Task: estimate the r2SCAN meta-GGA result for Ca7Sn3O2 (Cmmm).
Answer: imaginary part of the interband dielectric function at 3 eV 6.7 and imaginary part of the interband dielectric function at 5 eV 5.6